Simulation summary

With transition-state theory on HSE06-D3(BJ)//r2SCAN+rVV10, we obtain for the reaction C3H7Cl2OSi* + H* → C3H8Cl2OSi at a full inhibitor layer of trichloro(propyl)silane (bound by Si(nPr)Cl3 + H* → SiC3H7Cl2* + HCl; 2.7 per nm²) on amorphous Al2O3 film surface with an areal OH density of 7.2/nm² (1.11 nm² cell) (remark: r2SCAN+rVV10 missed its lab check on layers' densities and losses; one patch of a glass that a learned potential made; the loss may only thin the layer; the slab has a lower form) a log10 of the net rate per site in s⁻¹ at 150 °C, ignoring competing reactions of -3.0, a log10 of the net rate per site in s⁻¹ at 250 °C, ignoring competing reactions of 1.1, a log10 of the net rate per site in s⁻¹ at 350 °C, ignoring competing reactions of 3.9 and a log10 of the net rate per site in s⁻¹ at 450 °C, ignoring competing reactions of 5.8. Calculations on the reaction Ru(EtCp)(NC4H4) → Ru(EtCp)* + NC4H4* (Ru(EtCp)(NC4H4) = (ethylcyclopentadienyl)(pyrrolyl)ruthenium) at a full inhibitor layer of bis(dimethylamino)dimethylsilane (bound by SiMe2(NMe2)2 → SiC6H17N2* + ½ H2; 1.9 per nm²) on Ru (0001), bare (1.57 nm² cell, gas at 10 Pa) with transition-state theory on rev-vdW-DF2//r2SCAN+rVV10 (remark: not checked against measurements; from a constrained structure, not a true saddle; the inhibitors move aside, over an unknown barrier; the top may be a constrained point on the way into the layer; with estimated vibrations) yield a log10 of the net rate per site in s⁻¹ at 150 °C, ignoring competing reactions of -13.5, a log10 of the net rate per site in s⁻¹ at 250 °C, ignoring competing reactions of -11.2 and a log10 of the net rate per site in s⁻¹ at 350 °C, ignoring competing reactions of -9.8. With transition-state theory on ωB97M-V//r2SCAN+rVV10, we obtain for the reaction [C4H6O2]H* + RuO4 → [C4H6O2]ORuO2(OH)* at a full inhibitor layer of butanoic acid (bound by nPrCOOH + OH* → C4H7O2* + H2O; 0.7 per nm²) on methyl-terminated amorphous SiO2 with residual OH (2.8 Si-CH3 and 1.4 OH per nm²), a model of SiOCH (1.45 nm² cell, gas at 10 Pa) (remark: not checked against measurements; its electronic state is in doubt; one patch of a glass that a learned potential made; the product can fall back, so it assumes a further step that takes 1 s; the slab may have a lower form; with estimated vibrations) a log10 of the net rate per site in s⁻¹ at 150 °C, ignoring competing reactions of -6.9, a log10 of the net rate per site in s⁻¹ at 250 °C, ignoring competing reactions of -5.4 and a log10 of the net rate per site in s⁻¹ at 350 °C, ignoring competing reactions of -4.4. With transition-state theory on r2SCAN+rVV10, we obtain for the reaction Mo(C6H6)2 → C12H11Mo* + H* (by C-H scission) at a full inhibitor layer of aniline (bound by aniline → C6H6N* + ½ H2; 2.0 per nm²) on W (110), bare (1.48 nm² cell, gas at 10 Pa) (remark: not checked against measurements; a spectator ligand has slipped on or left its metal; a structure isn't fully relaxed; an unconfirmed saddle; assumes that the H is carried off; other bonds change too; with estimated vibrations) a log10 of the net rate per site in s⁻¹ at 150 °C, ignoring competing reactions of -1.5, a log10 of the net rate per site in s⁻¹ at 250 °C, ignoring competing reactions of -1.4 and a log10 of the net rate per site in s⁻¹ at 350 °C, ignoring competing reactions of -1.2. With transition-state theory on r2SCAN+rVV10, we obtain for the reaction N-H* + HfCp2Me2 → N-Hf(C5H5)2Me* + CH4 (HfCp2Me2 = bis(cyclopentadienyl)dimethylhafnium) at a full inhibitor layer of butanal (bound by butanal → C4H8O*; 0.9 per nm²) on amorphous Si3N4 with 4.3 NH2 and 4.3 NH per nm² (1.16 nm² cell, gas at 10 Pa) (remark: not checked against measurements; its edge-sharing tetrahedra may be unusually reactive; one patch of a glass that a learned potential made; the slab has a lower form; with estimated vibrations) a log10 of the net rate per site in s⁻¹ at 150 °C, ignoring competing reactions of -3.8, a log10 of the net rate per site in s⁻¹ at 250 °C, ignoring competing reactions of -3.7 and a log10 of the net rate per site in s⁻¹ at 350 °C, ignoring competing reactions of -3.6. Calculations on the reaction O-H* + Hf(MeCp)2Me2 → O-Hf(MeCp)2Me* + CH4 (Hf(MeCp)2Me2 = dimethylbis(methylcyclopentadienyl)hafnium) at a full inhibitor layer of aniline (bound by aniline + OH* → C6H6N* + H2O; 4.2 per nm²), less one molecule per cell, on amorphous HfO2 film surface with an areal OH density of 6.7/nm² (1.19 nm² cell, gas at 10 Pa) with transition-state theory on rev-vdW-DF2//r2SCAN+rVV10 (remark: not checked against measurements; a surface atom is drawn up, over an unknown barrier; an unconfirmed saddle; one patch of a glass that a learned potential made; with estimated vibrations) yield a log10 of the net rate per site in s⁻¹ at 150 °C, ignoring competing reactions of -20.7, a log10 of the net rate per site in s⁻¹ at 250 °C, ignoring competing reactions of -17.3 and a log10 of the net rate per site in s⁻¹ at 350 °C, ignoring competing reactions of -15.1.